Calculations on an isolated neutral Pd–Te atom pair (pair energy minus the sum of the isolated-atom energies, lowest state found) with scalar-relativistic MP2 (remark: not checked against measurements) yield a V(r = 1.6 Å) of 15.15 eV, a V(r = 1.8 Å) of 3.644 eV, a V(r = 2 Å) of -0.904 eV and a V(r = 2.2 Å) of -2.376 eV. With scalar-relativistic ωB97M-V, we obtain for an isolated pair of neutral S and Zr atoms (lowest electronic state found, relative to the separate atoms) (remark: not checked against measurements) a V(r = 0.5 Å) of 1212.8 eV, a V(r = 0.6 Å) of 691.3 eV, a V(r = 0.7 Å) of 428.8 eV, a V(r = 0.8 Å) of 277.9 eV, a V(r = 0.9 Å) of 180.9 eV and a V(r = 1 Å) of 116.9 eV. Calculations on an isolated neutral O–Xe atom pair (pair energy minus the sum of the isolated-atom energies, lowest state found) with scalar-relativistic PBE0 (remark: not checked against measurements) yield a V(r = 0.5 Å) of 864.2 eV, a V(r = 0.6 Å) of 493.7 eV, a V(r = 0.7 Å) of 301.1 eV, a V(r = 0.8 Å) of 190.0 eV, a V(r = 0.9 Å) of 119.0 eV and a V(r = 1 Å) of 72.57 eV. Calculations on an isolated pair of neutral B and Ba atoms (lowest electronic state found, relative to the separate atoms) with scalar-relativistic MP2 (remark: not checked against measurements) yield a V(r = 1.6 Å) of 5.195 eV, a V(r = 1.8 Å) of 1.931 eV and a V(r = 2 Å) of 0.382 eV.